formula & symmetry & system & functional & energy of adsorption E_ad of chlorine at the BEEF-vdW level [eV] & E_ads of OH (BEEF-vdW) [eV] & ΔΔE_ads(Cl − OH) from DFT with BEEF-vdW [eV] \\
\hline
Mg7In2 & C2/m, monoclinic & (11-3) facet, slab: large & BEEF-vdW, on RPBE's structures & -2.04 & -1.89 & -0.16 \\